First-principles data

Formula & System & Theory & Remark & Result \\
\hline
amorphous oxide of In and Zn in the atomic ratio 2:1 & O atom (bonded to 4 In; 3.12 Å from the defect) at an O vacancy holding one H (charge +1; as H on metal; the missing O was bonded to 3 In and 1 Zn; nearest metals Zn at 2.0 Å, In at 2.1 Å, In at 2.2 Å, In at 2.8 Å and In at 3.5 Å) & r2SCAN & such values missed their lab check; a learned potential made the glass & ¹⁷O quadrupolar coupling constant C_Q 3.72 MHz; η (EFG) 0.66 \\
amorphous oxide of Ga and Zn in the atomic ratio 5:1 & O atom (bonded to 3 Ga; 2.89 Å from the defect) at interstitial H (charge +1; as a hydroxyl; nearest metals Ga at 2.3 Å, Ga at 2.4 Å, Ga at 2.7 Å, Ga at 2.9 Å and Ga at 3.0 Å) & LAK on r2SCAN geometries & such values missed their lab check; a learned potential made the glass & ¹⁷O quadrupolar coupling constant C_Q 4.65 MHz \\